Formula; System; Functional; Remark; Lattice thermal conductivity at 300 K with defect scattering from the mass difference only [W/m·K]
4H-CSi; substitutional Ga on the Si site, 4H phase, 1×10²⁰ cm⁻³ defects on Si h sites, charge state -1, without free-carrier scattering, orientationally averaged; PBEsol (partly with r2SCAN force constants) + T-matrix and Boltzmann transport; "the same calculation in r2SCAN missed its lab check on dopants that give free carriers; from a small supercell, whose images affect the defect strongly"; 228